First-principles data

Within PBEsol, ScAlO$_{3}$ (space group R3c) (at a pressure of 6 GPa) is found to have a lowest optical phonon at the zone centre (negative if imaginary) of 241.9 cm⁻¹.